Calculated properties

CrTc₂O₂F₇ [C2/c, No. 15] by r²SCAN+U => ρ_calc 4.53 g/cm³
Ag₂ZnPtS₄ (silver zinc platinum sulfide) [P3m1, No. 156] by r²SCAN+rVV10 => ρ_calc 6.43 g/cm³, energy above the lowest-energy combination of other phases 114 meV per atom, cohesive energy (E_coh) 3.64 eV/atom